{"formula": "Mg3W7N12", "sg": "P-31m", "case": "element: N, hole: whole", "xc": "r2SCAN, with a whole hole", "first inflection point of the N K-edge with a full core hole [eV]": 397.6, "energy of the first absorption maximum at the nitrogen K edge in the full-core-hole (FCH) approximation [eV]": 399.3, "absorption cross-section at the first N K-edge peak with a full core hole [Mb]": 1.936, "photon energy of the most intense N 1s NEXAFS resonance with a full core hole [eV]": 399.3}